DFT results

Within DFT (PBEsol), cubic WTe2 (Pa-3, cubic) is found to have a density of 10.16 g/cm³, a mean distance to the nearest neighbour of 2.712 Å, a lattice constant a of 6.595 Å and a mean distance from the W site to its 6 nearest neighbours of 2.712 Å. As measured, WTe2 (Pmn21) has a density of 9.43 g/cm³.
Within CHGNet 0.3.0 (machine-learned potential), rhombohedral TaV2MoO6 (R3, rhombohedral) (remark: doubtful: it relaxed to a cell whose proportions differ from the given one's by over 8%) is found to have a lowest optical phonon at the zone centre (negative if imaginary) of 90.94 cm⁻¹.
CuInBi (I4mm) (on the lattice of CuInSn) was studied in DFT-LDA, where its calculated band gap equals 0.00 eV.
rhombohedral Ge3C (R3m, rhombohedral) was studied in GFN1-xTB (tight binding), where its shear modulus (Hill average) equals 28.84 GPa, its Young's modulus (Hill average) equals 78.44 GPa, its elastic constant C11 equals 117.6 GPa, its elastic constant C12 equals 87.19 GPa, its elastic constant C13 equals 60.23 GPa and its elastic constant C33 equals 197.2 GPa.
Within DFT (PBE), Zr2TiSnS8 (C2/m) (+1.6% biaxial strain in the (100) plane) is found to have a lattice constant a of 12.36 Å, a lattice constant b of 7.522 Å, a lattice constant c of 7.402 Å, a density of 3.528 g/cm³, a mean distance to the nearest neighbour of 2.518 Å and a shortest distance from Ti to its first shell of neighbours of 2.468 Å.
orthorhombic In4Ga4As7Sb (Amm2, orthorhombic) was studied in DFT (PBE) (remark: doubtful: it includes the strain energy of another functional's geometry), where its formation energy equals -0.24 eV/atom.
Within AM05, tetragonal AlPO4 (I-4, tetragonal) (uniaxial strain ε = +1.2% along [110]) is found to have an energy relative to the unstrained cell of 0.236 meV/atom and a uniaxial stress, positive in tension of 0.467 GPa.
Within DFT (PBEsol), tetragonal Cs2LiGaBr6 (P4/mmm, tetragonal) is found to have a formation energy of -1.46 eV/atom.
half-Heusler YNiBi (F-43m) (-3% biaxial strain in the (001) plane) was studied in revPBE, where its energy relative to the unstrained cell equals 26.93 meV/atom and its mean in-plane stress, positive in tension equals -6.638 GPa.
Sn2GeSi (R3m) was studied in r2SCAN meta-GGA (remark: doubtful: it includes the strain energy of another functional's geometry), where its formation energy equals 0.10 eV/atom.
Within DFT (PBE), tetragonal Hf2Si2PBr (P4mm, tetragonal) is found to have a shear modulus (Hill average) of 56.45 GPa, a Young's modulus (Hill average) of 137.2 GPa, an elastic constant C11 of 210.6 GPa, an elastic constant C12 of 66.70 GPa, an elastic constant C13 of 65.28 GPa and an elastic constant C33 of 62.77 GPa.
Within DFT (PBE), cubic PtGe (P2_13, cubic) is found to have a density of states within about 0.2 eV of the Fermi level of 0.309 states/eV per atom.
Within WC, monoclinic Y2ZrO5 (C2/c, monoclinic) (remark: doubtful) is found to have a hole mass (harmonic mean over directions) of 1.267 m_e.
Within HSEsol, beta-Mg3As2 (P-3m1) is found to have a calculated band gap of 1.49 eV. As measured, Mg3As2 (cubic, Ia-3) has a band gap of 2.6 eV.
rhombohedral K6V6NiO14 (R-3, rhombohedral) was studied in PBE+U, where its largest spin moment on one atom equals 1.770 μB.
Within HSE06@PBE, rhombohedral ordered Mg0.5Zn0.5Se (R3m, rhombohedral) (at 1.5 GPa) is found to have a calculated band gap of 2.75 eV.
A 2D form of WSe2 was studied in r2SCAN meta-GGA (remark: without LO-TO splitting), where its highest zone-center phonon frequency equals 308 cm-1.
Within GW (G0W0 from PBE), orthorhombic TiSiO4 (Cmmm, orthorhombic) (uniaxial strain ε = -2.25% along [100]) is found to have a calculated band gap of 2.74 eV.
Within DFT (PBEsol), tetragonal HfO2 (-1% isotropic strain within the (001) plane) (remark: without LO-TO splitting) is found to have a highest zone-center phonon frequency of 696 cm-1. Measurements on unstrained HfO2 (monoclinic, P21/c) find a highest zone-centre phonon of 774 cm⁻¹ (highest Raman-active mode, Raman spectroscopy).
A 2D form of ZrSnSe4 (isotropic in-plane strain of +1.5%) was studied in HSE06 hybrid DFT, where its calculated band gap equals 0.46 eV.
Ta3Nb4WC4 (P3m1) was studied in DFT (PBEsol), where its volume equals 13.5 Å³/atom.
trigonal MnFeNi (P3m1, trigonal) (uniaxial strain ε = -2.25% along [0001]) was studied in DFT (PBEsol), where its density of states within about 0.2 eV of the Fermi level equals 1.245 states/eV per atom, its mean Fermi velocity equals 2.860 10⁵ m/s, its energy relative to the unstrained cell equals 9.005 meV/atom and its uniaxial stress, positive in tension equals -12.31 GPa.
Within DFT (PBE), tetragonal TaVS5 (I4mm, tetragonal) (at 6 GPa) is found to have a density of states within about 0.2 eV of the Fermi level of 0.509 states/eV per atom.
Within DFT-LDA, rhombohedral Ba2P (R-3m, rhombohedral) is found to have a volume of 43.3 Å³/atom.